Calculated properties

O-transfer channel of the gas-phase IrCl(CO)2 + N2O reaction leading to IrOCl(CO)2 + N2
functional: transition-state theory with Eckart tunneling on PW6B95-D3(BJ)//ωB97X-D3(BJ)
remark: the same calculation in ωB97M-V missed its lab check on rates; part of the path wasn't followed, so the barrier may be higher; needs a change of spin, so may be far slower; strong spin-orbit coupling is left out; a far lower saddle may exist
log10 of the high-pressure-limit rate constant (cm³ molecule⁻¹ s⁻¹) for the singlet pathway at 100 °C: -27.1
log10 of the high-pressure-limit rate constant (cm³ molecule⁻¹ s⁻¹) for the singlet pathway at 200 °C: -24.1
log10 of the high-pressure-limit rate constant (cm³ molecule⁻¹ s⁻¹) for the singlet pathway at 300 °C: -22.1
log10 of the high-pressure-limit rate constant (cm³ molecule⁻¹ s⁻¹) for the singlet pathway at 400 °C: -20.6

the gas-phase ligand exchange HfH3(CH3O) + SiH4 → HfH4 + SiH3OCH3
functional: transition-state theory with Eckart tunneling on PBE0-D3(BJ)//ωB97X-D3(BJ)
remark: not checked against measurements; in ωB97M-V at 300 °C it's limited by the products' separation, so only an upper bound
log10 of the bimolecular rate constant in cm³/(molecule·s) at 100 °C (high-pressure limit): -29.3
log10 of the bimolecular rate constant in cm³/(molecule·s) at 200 °C (high-pressure limit): -25.0
log10 of the bimolecular rate constant in cm³/(molecule·s) at 300 °C (high-pressure limit): -22.2
log10 of the bimolecular rate constant in cm³/(molecule·s) at 400 °C (high-pressure limit): -20.2

the gas-phase ligand exchange W(CH3)3Br2 + Al(CH3)3 → W(CH3)4Br + Al(CH3)2Br
functional: transition-state theory with Eckart tunneling on ωB97M-V//ωB97X-D3(BJ)
remark: not checked against measurements; overstated, as the saddle lies below the reactants; strong spin-orbit coupling is left out
log10 of the bimolecular rate constant in cm³/(molecule·s) at 100 °C (high-pressure limit): -14.5
log10 of the bimolecular rate constant in cm³/(molecule·s) at 200 °C (high-pressure limit): -14.6
log10 of the bimolecular rate constant in cm³/(molecule·s) at 300 °C (high-pressure limit): -14.7
log10 of the bimolecular rate constant in cm³/(molecule·s) at 400 °C (high-pressure limit): -14.6

protonolysis reaction MoI4(g) + CH3OH(g) → Mo(CH3O)I3(g) + HI(g)
functional: transition-state theory with Eckart tunneling on r2SCAN-D4//ωB97X-D3(BJ)
remark: the same calculation in ωB97M-V missed its lab check on rates
log10 of the bimolecular rate constant in cm³/(molecule·s) at 100 °C (high-pressure limit): -17.7
log10 of the bimolecular rate constant in cm³/(molecule·s) at 200 °C (high-pressure limit): -16.9
log10 of the bimolecular rate constant in cm³/(molecule·s) at 300 °C (high-pressure limit): -16.3
log10 of the bimolecular rate constant in cm³/(molecule·s) at 400 °C (high-pressure limit): -15.8

gas-phase abstraction MoHCp(CO)3 + CH3 → MoCp(CO)3 + CH4
functional: transition-state theory with Eckart tunneling on PBE0-D3(BJ)//ωB97X-D3(BJ)
remark: not checked against measurements; overstated, as the saddle lies below the reactants
log10 of the bimolecular rate constant in cm³/(molecule·s) at 100 °C (high-pressure limit): -11.8
log10 of the bimolecular rate constant in cm³/(molecule·s) at 200 °C (high-pressure limit): -11.9
log10 of the bimolecular rate constant in cm³/(molecule·s) at 300 °C (high-pressure limit): -12.0
log10 of the bimolecular rate constant in cm³/(molecule·s) at 400 °C (high-pressure limit): -12.0

homogeneous gas-phase ligand metathesis Ir(CH2CHCH2)(CO)3 + SiH3N(CH3)2 → Ir(N(CH3)2)(CO)3 + SiH3CH2CHCH2
functional: transition-state theory with Eckart tunneling on ωB97M-V//ωB97X-D3(BJ)
remark: not checked against measurements; a far lower saddle may exist
log10 of the bimolecular rate constant in cm³/(molecule·s) at 100 °C (high-pressure limit): -34.6
log10 of the bimolecular rate constant in cm³/(molecule·s) at 200 °C (high-pressure limit): -30.9
log10 of the bimolecular rate constant in cm³/(molecule·s) at 300 °C (high-pressure limit): -28.5
log10 of the bimolecular rate constant in cm³/(molecule·s) at 400 °C (high-pressure limit): -26.7

formation of Zn(CH3CH)(C2H5) and NH3 from Zn(C2H5)2 and NH2 via gas-phase abstraction
functional: transition-state theory with Eckart tunneling on PBE0-D3(BJ)//ωB97X-D3(BJ)
log10 of the bimolecular rate constant in cm³/(molecule·s) at 100 °C (high-pressure limit): -13.3
log10 of the bimolecular rate constant in cm³/(molecule·s) at 200 °C (high-pressure limit): -13.2
log10 of the bimolecular rate constant in cm³/(molecule·s) at 300 °C (high-pressure limit): -13.1
log10 of the bimolecular rate constant in cm³/(molecule·s) at 400 °C (high-pressure limit): -12.9

gas-phase addition pathway from MoO2Cl2 + HBr to MoO(OH)BrCl2
functional: transition-state theory with Eckart tunneling on CCSD(T)//ωB97X-D3(BJ)
remark: not checked against measurements; may be far slower at low pressure; its basis overbinds saddles with such heavy atoms, so the barrier is probably too low
log10 of the bimolecular rate constant in cm³/(molecule·s) at 100 °C (high-pressure limit): -22.6
log10 of the bimolecular rate constant in cm³/(molecule·s) at 200 °C (high-pressure limit): -20.7
log10 of the bimolecular rate constant in cm³/(molecule·s) at 300 °C (high-pressure limit): -19.4
log10 of the bimolecular rate constant in cm³/(molecule·s) at 400 °C (high-pressure limit): -18.5

gas-phase oxidative addition of HF to RhCl3 to form RhHCl3F
functional: transition-state theory with Eckart tunneling on ωB97M-V//ωB97X-D3(BJ)
remark: this method missed its lab check on rates; a ground state's spin is unsure; part of the path wasn't followed, so the barrier may be higher; needs a change of spin, so may be far slower; may be far slower at low pressure; a path in another spin may be far faster
log10 of the high-pressure-limit rate constant (cm³ molecule⁻¹ s⁻¹) for the triplet pathway at 100 °C: -38.7
log10 of the high-pressure-limit rate constant (cm³ molecule⁻¹ s⁻¹) for the triplet pathway at 200 °C: -33.0
log10 of the high-pressure-limit rate constant (cm³ molecule⁻¹ s⁻¹) for the triplet pathway at 300 °C: -29.3
log10 of the high-pressure-limit rate constant (cm³ molecule⁻¹ s⁻¹) for the triplet pathway at 400 °C: -26.7

gas-phase abstraction Sc(Me-amd)3 + CH3 → Sc(CH3NC(CH3)NCH2)(Me-amd)2 + CH4, Me-amd: N,N'-dimethylacetamidinate
functional: transition-state theory with Eckart tunneling on PW6B95-D3(BJ)//ωB97X-D3(BJ)
remark: not checked against measurements
log10 of the bimolecular rate constant in cm³/(molecule·s) at 100 °C (high-pressure limit): -15.0
log10 of the bimolecular rate constant in cm³/(molecule·s) at 200 °C (high-pressure limit): -14.6
log10 of the bimolecular rate constant in cm³/(molecule·s) at 300 °C (high-pressure limit): -14.3
log10 of the bimolecular rate constant in cm³/(molecule·s) at 400 °C (high-pressure limit): -14.1

protonolysis reaction RuCl2(CO)3(g) + HI(g) → RuClI(CO)3(g) + HCl(g)
functional: transition-state theory with Eckart tunneling on PBE0-D3(BJ)//ωB97X-D3(BJ)
remark: the same calculation in ωB97M-V missed its lab check on rates; in ωB97M-V at 300 °C it's limited by collisions, so only an upper bound; overstated, as the saddle lies below the reactants
log10 of the bimolecular rate constant in cm³/(molecule·s) at 100 °C (high-pressure limit): -9.6
log10 of the bimolecular rate constant in cm³/(molecule·s) at 200 °C (high-pressure limit): -9.6
log10 of the bimolecular rate constant in cm³/(molecule·s) at 300 °C (high-pressure limit): -9.5
log10 of the bimolecular rate constant in cm³/(molecule·s) at 400 °C (high-pressure limit): -9.5

the gas-phase ligand exchange SnH(CH3)3 + AlH3 → SnH2(CH3)2 + AlH2(CH3)
functional: transition-state theory with Eckart tunneling on ωB97M-V//ωB97X-D3(BJ)
remark: not checked against measurements
log10 of the bimolecular rate constant in cm³/(molecule·s) at 100 °C (high-pressure limit): -18.0
log10 of the bimolecular rate constant in cm³/(molecule·s) at 200 °C (high-pressure limit): -17.1
log10 of the bimolecular rate constant in cm³/(molecule·s) at 300 °C (high-pressure limit): -16.5
log10 of the bimolecular rate constant in cm³/(molecule·s) at 400 °C (high-pressure limit): -16.0

the gas-phase protolysis SiH(N(CH3)2)(NH2)2 + NH3 → Si(N(CH3)2)(NH2)3 + H2
functional: transition-state theory with Eckart tunneling on PW6B95-D3(BJ)//ωB97X-D3(BJ)
remark: the same calculation in ωB97M-V missed its lab check on rates
log10 of the bimolecular rate constant in cm³/(molecule·s) at 100 °C (high-pressure limit): -34.3
log10 of the bimolecular rate constant in cm³/(molecule·s) at 200 °C (high-pressure limit): -30.2
log10 of the bimolecular rate constant in cm³/(molecule·s) at 300 °C (high-pressure limit): -27.4
log10 of the bimolecular rate constant in cm³/(molecule·s) at 400 °C (high-pressure limit): -25.4

the gas-phase abstraction Ru(CH3)Cp(CO)2 + CH3 → Ru(CH2)Cp(CO)2 + CH4
functional: transition-state theory with Eckart tunneling on ωB97M-V//ωB97X-D3(BJ)
remark: not checked against measurements
log10 of the bimolecular rate constant in cm³/(molecule·s) at 100 °C (high-pressure limit): -18.7
log10 of the bimolecular rate constant in cm³/(molecule·s) at 200 °C (high-pressure limit): -17.7
log10 of the bimolecular rate constant in cm³/(molecule·s) at 300 °C (high-pressure limit): -17.0
log10 of the bimolecular rate constant in cm³/(molecule·s) at 400 °C (high-pressure limit): -16.4

exchange reaction AlH(C2H5)2(g) + SiH4(g) → AlH2(C2H5)(g) + SiH3CH2CH3(g)
functional: transition-state theory with Eckart tunneling on PW6B95-D3(BJ)//ωB97X-D3(BJ)
remark: not checked against measurements
log10 of the bimolecular rate constant in cm³/(molecule·s) at 100 °C (high-pressure limit): -25.5
log10 of the bimolecular rate constant in cm³/(molecule·s) at 200 °C (high-pressure limit): -23.1
log10 of the bimolecular rate constant in cm³/(molecule·s) at 300 °C (high-pressure limit): -21.5
log10 of the bimolecular rate constant in cm³/(molecule·s) at 400 °C (high-pressure limit): -20.3

protonolysis reaction Ta(CH3O)4(OH)(g) + H2O(g) → Ta(CH3O)3(OH)2(g) + CH3OH(g)
functional: transition-state theory with Eckart tunneling on PBE0-D3(BJ)//ωB97X-D3(BJ)
remark: the same calculation in ωB97M-V missed its lab check on rates; overstated, as the saddle lies below the reactants
log10 of the bimolecular rate constant in cm³/(molecule·s) at 100 °C (high-pressure limit): -12.5
log10 of the bimolecular rate constant in cm³/(molecule·s) at 200 °C (high-pressure limit): -12.8
log10 of the bimolecular rate constant in cm³/(molecule·s) at 300 °C (high-pressure limit): -12.9
log10 of the bimolecular rate constant in cm³/(molecule·s) at 400 °C (high-pressure limit): -13.0

gas-phase ligand exchange AlF3 + Si(CH3)3(N(CH3)2) → Al(N(CH3)2)F2 + SiF(CH3)3
functional: transition-state theory with Eckart tunneling on PW6B95-D3(BJ)//ωB97X-D3(BJ)
remark: not checked against measurements; overstated, as the saddle lies below the reactants; the pair may be trapped as a complex
log10 of the bimolecular rate constant in cm³/(molecule·s) at 100 °C (high-pressure limit): -9.6
log10 of the bimolecular rate constant in cm³/(molecule·s) at 200 °C (high-pressure limit): -10.3
log10 of the bimolecular rate constant in cm³/(molecule·s) at 300 °C (high-pressure limit): -11.2
log10 of the bimolecular rate constant in cm³/(molecule·s) at 400 °C (high-pressure limit): -11.8

the gas-phase ligand exchange Sb(N(CH3)2)3 + Si2H6 → SbH(N(CH3)2)2 + CH3N(CH3)SiH2SiH3
functional: transition-state theory with Eckart tunneling on PBE0-D3(BJ)//ωB97X-D3(BJ)
remark: not checked against measurements
log10 of the bimolecular rate constant in cm³/(molecule·s) at 100 °C (high-pressure limit): -22.1
log10 of the bimolecular rate constant in cm³/(molecule·s) at 200 °C (high-pressure limit): -20.7
log10 of the bimolecular rate constant in cm³/(molecule·s) at 300 °C (high-pressure limit): -19.8
log10 of the bimolecular rate constant in cm³/(molecule·s) at 400 °C (high-pressure limit): -19.1

protonolysis reaction TiF4(g) + CH3CH2OH(g) → Ti(CH3CH2O)F3(g) + HF(g)
functional: transition-state theory with Eckart tunneling on r2SCAN-D4//ωB97X-D3(BJ)
remark: the same calculation in ωB97M-V missed its lab check on rates
log10 of the bimolecular rate constant in cm³/(molecule·s) at 100 °C (high-pressure limit): -15.1
log10 of the bimolecular rate constant in cm³/(molecule·s) at 200 °C (high-pressure limit): -14.9
log10 of the bimolecular rate constant in cm³/(molecule·s) at 300 °C (high-pressure limit): -14.8
log10 of the bimolecular rate constant in cm³/(molecule·s) at 400 °C (high-pressure limit): -14.7

the gas-phase ligand exchange NbH3F2 + SiH4 → NbH4F + SiH3F
functional: transition-state theory with Eckart tunneling on CCSD(T)//ωB97X-D3(BJ)
remark: not checked against measurements; its basis overbinds saddles with such heavy atoms, so the barrier is probably too low
log10 of the bimolecular rate constant in cm³/(molecule·s) at 100 °C (high-pressure limit): -26.2
log10 of the bimolecular rate constant in cm³/(molecule·s) at 200 °C (high-pressure limit): -23.5
log10 of the bimolecular rate constant in cm³/(molecule·s) at 300 °C (high-pressure limit): -21.7
log10 of the bimolecular rate constant in cm³/(molecule·s) at 400 °C (high-pressure limit): -20.5

protonolysis reaction MoHCl4(g) + H2(g) → MoH2Cl3(g) + HCl(g)
functional: transition-state theory with Eckart tunneling on ωB97M-V//ωB97X-D3(BJ)
remark: this method missed its lab check on rates; a lower saddle may exist
log10 of the bimolecular rate constant in cm³/(molecule·s) at 100 °C (high-pressure limit): -25.6
log10 of the bimolecular rate constant in cm³/(molecule·s) at 200 °C (high-pressure limit): -22.8
log10 of the bimolecular rate constant in cm³/(molecule·s) at 300 °C (high-pressure limit): -20.9
log10 of the bimolecular rate constant in cm³/(molecule·s) at 400 °C (high-pressure limit): -19.5